Calculated properties

## (1 0 0) AlN₂Sc surface (Pmc2₁), terminated by ScN over AlN, from the bulk band edges
DFT (r2SCAN) results
ionization potential: 3.30 eV

## CaH2P2O7 (C2/c), (010) surface, ending in 2 H over 2 O and 2 O, from the bulk band edges
DFT (r2SCAN) results
ionization potential: 8.44 eV

## Ba4Fe3Se10 (P21/c), (010) surface, ending in Se over half a plane of Fe, Se, Se, Ba, Ba and Fe, from the bulk band edges
r²SCAN+rVV10 results
ionization potential: 4.83 eV

## (1 0 1) Cu₄HfTe₄ surface (I4̄2m), terminated by half a plane of Cu over Te, from the bulk band edges
hybrid DFT (HSE06) results
ionization potential: 5.08 eV

## (1 0 1) CdSe₂Zn surface (I4̄2d), terminated by half a plane of Se over Zn, from the bulk band edges
hybrid DFT (HSE06) results
ionization potential: 6.82 eV

## Zn2Ge3O8 (P4332), (210) surface, ending in O (out of 4 O) over O, half a plane of Zn, Ge2O3, 3 O (out of 4 O) and 2 Zn, from the bulk band edges
hybrid DFT (HSE06) results
ionization potential: 9.00 eV

## (0 1 0) BaO₇P₂Zn surface (P1̄), terminated by O over O and O, from the bulk band edges
hybrid DFT (HSE06) results
ionization potential: 8.35 eV

## (1 2 1) perovskite DyFeO₃ surface, terminated by O over 2 O, O and O, from the bulk band edges
hybrid DFT (HSE06) results
remark: 4f levels left out
ionization potential: 7.18 eV

## (1 0 1) HfPd₄Sb₄Ti₂ surface (I4̄2m), terminated by half a plane of Sb over Pd, from the bulk band edges
DFT (r2SCAN) results
ionization potential: 4.69 eV

## (1 1 2) Ag₂AsCuO₄ surface (P1), terminated by half a plane of O over Ag₂As, from the bulk band edges
hybrid DFT (HSE06) results
ionization potential: 5.98 eV

## (0 1 1) I₁₀IrY₆ surface (P1̄), terminated by I over I (out of YI), I, Y (out of YI), Y and Y, from the bulk band edges
hybrid DFT (HSE06) results
ionization potential: 4.26 eV

## (0 0 1) melilite-type Ba₂MgO₇Si₂ surface, terminated by 2 Ba over 2 O, from the bulk band edges
hybrid DFT (HSE06) results
ionization potential: 4.04 eV

## (0 0 1) CdCu₂GeSe₃Te surface (Cm), terminated by half a plane of Cu over 2 Se, from the bulk band edges
r²SCAN+rVV10 results
ionization potential: 4.91 eV

## (0 1 0) Cs₂Te₂ surface (Pbam), terminated by Cs over Te, from the bulk band edges
r²SCAN+rVV10 results
ionization potential: 2.97 eV

## Sb8Se3S9 (P-1), (001) surface, ending in Se over S, 2 Sb, 2 S and Se, from the bulk band edges
r²SCAN+rVV10 results
ionization potential: 5.50 eV

## (011̄8) CdGaSbSe surface (R3m), terminated by Se over CdGaSb, from the bulk band edges
hybrid DFT (HSE06) results
ionization potential: 5.27 eV

## (2 0 1) cubic La₂O₃ surface, terminated by La over La and 2 O, from the bulk band edges
DFT (r2SCAN) results
ionization potential: 4.06 eV

## (1 1 0) LaO₄Sr surface (Cm), terminated by La over O, from the bulk band edges
DFT (r2SCAN) results
ionization potential: 2.64 eV

## (1 1 0) Ag₂HgS₃SeSn surface (Cm), terminated by half a plane of Hg over S, from the bulk band edges
r²SCAN+rVV10 results
ionization potential: 5.59 eV

## (0 0 1) orthorhombic perovskite CaCsI₃ surface, terminated by 2 I over I, from the bulk band edges
r²SCAN+rVV10 results
ionization potential: 6.88 eV

## (0 0 1) AgO₄PdRh surface (Imma), terminated by half a plane of Ag over 2 O, from the bulk band edges
DFT (r2SCAN) results
ionization potential: 4.76 eV

## (0 1 0) MnO₆Sr₂W surface (P2₁/c), terminated by O over O, from the bulk band edges
r²SCAN+U results
ionization potential: 5.28 eV

## (1 0 3) Bi₂O₂Te surface (I4/mmm), terminated by O over Bi, from the bulk band edges
hybrid DFT (HSE06) results
ionization potential: 4.44 eV

## (1 1 0) BFH₄NO₄P surface (P2₁3), terminated by H over H, half a plane of N₂O₂, 3 H and NH₂BPO₂F, from the bulk band edges
hybrid DFT (HSE06) results
ionization potential: 8.80 eV